| Formula | Space group | System | Functional | Result |
|---|---|---|---|---|
| Ag3SiZr | I4mm, tetragonal | - | r2SCAN | D_calc 7.80 g/cm3; energy above the convex hull of competing phases 341 meV atom⁻¹; cohesive energy Ec 3.85 eV per atom; electronic density of states at the Fermi level N(EF) 0.43 per eV per atom |
| Mg2N4SiZn2 | P6_3cm, hexagonal | - | r2SCAN | D_calc 4.29 g/cm3; energy above the convex hull of competing phases 60 meV atom⁻¹; cohesive energy Ec 4.10 eV per atom |
| La4Si11As16 | Pmn21 | no spin | r²SCAN+rVV10 | D_calc 4.76 g/cm3; cohesive energy Ec 4.34 eV per atom; electronic density of states at the Fermi level N(EF) 0.032 per eV per atom |
| Fe2LaO6Sb | Cmc2_1, orthorhombic | - | r²SCAN+U | D_calc 6.30 g/cm3; energy above the convex hull of competing phases 85 meV atom⁻¹ |